Rb5AgO2S (space group P4/mmm) / MS0 / theoretical band gap 1.8 eV
CaScAuTe3 (space group P21/m), (010) surface, 10.3 Å film / DFT-HSE06 / theoretical band gap 0.8 eV